Simulation summary

LAK on r2SCAN geometries gives an O atom (bonded to 2 In and 1 Ga; 3.94 Å from the defect) at an O vacancy (charge 0; the missing O was bonded to 3 In; nearest metals In at 1.9 Å, In at 2.0 Å, In at 3.0 Å, Zn at 3.3 Å and In at 3.6 Å) in amorphous InGaZnO4 of low density (4.75 g/cm³) (remark: such values missed their lab check; a learned potential made the glass) a NQCC C_Q for ¹⁷O of 3.94 MHz.